Simulation summary

| compound | space group | system | method | remark | result |
|---|---|---|---|---|---|
| NbTiC₂ | No. 166 | - | DFT-PBEsol | - | density of states within about 0.2 eV of the Fermi level 0.315 states/eV per atom; mean Fermi velocity 6.157 10⁵ m/s |
| ReVSi₄ (100) surface | No. 12 | thickness t = 19.1 Å | DFT-PBE | - | density of states within about 0.2 eV of the Fermi level 0.361 states/eV per atom |
| GaSb | - | (100) film, about 11 Å thick, with As for the outermost Sb | rev-vdW-DF2 | - | density of states within about 0.2 eV of the Fermi level 0.434 states/eV per atom |
| NbVO₄ (100) surface | No. 119 | thickness t = 5.8 Å | DFT-PBEsol | - | density of states within about 0.2 eV of the Fermi level 0.308 states/eV per atom; spin polarisation near the Fermi level 41.06 %; largest spin moment on one atom 1.374 μB |
| GeSSe | No. 11 | - | vdW-DF-cx | doubtful | density of states within about 0.2 eV of the Fermi level 0.105 states/eV per atom |
| L10 MnGa | P4/mmm | (110) surface, 11.3 Å film | DFT-PBEsol | - | density of states within about 0.2 eV of the Fermi level 0.655 states/eV per atom; spin polarisation near the Fermi level 0.40 %; largest spin moment on one atom 2.913 μB |
| FeNi (001) surface | No. 51 | thickness t = 4.3 Å | DFT-r2SCAN | - | density of states within about 0.2 eV of the Fermi level 0.604 states/eV per atom; spin polarisation near the Fermi level -48.97 %; largest spin moment on one atom 3.153 μB |
| In₂PSb (112̄0) surface | No. 166 | thickness t = 4.0 Å | DFT-PBE | doubtful | density of states within about 0.2 eV of the Fermi level 0.288 states/eV per atom |